compound & symmetry & method & remark & lowest q = 0 optical phonon frequency ν_opt (minus sign if imaginary) [cm^-1] \\
\hline
Ti4Mo3 intermetallic & C2/m & EAM (force field) & - & 139.4 \\
iron cobalt boride (Fe2CoB2) & P4/mbm & r2SCAN & doubtful & 182.2 \\
Ag3Al5 intermetallic & Cm & EAM (force field) & - & 60.51 \\
GaAlBi2 intermetallic & I-42d & PBEsol & - & 34.07 \\
titanium vanadium carbide (Ti3V2C5) & C2/m & PET-OMAD-S (machine-learned potential) & - & 229.0 \\
magnesium cadmium telluride (MgCd4Te5) & R3m & PBEsol & - & 20.41 \\
Ba2Ag6In intermetallic & P-3m1 & MACE-MPA-0 (machine-learned potential) & - & 50.73 \\
ScAuAg intermetallic & P4/nmm & PET-OMat-S (machine-learned potential) & - & 69.04 \\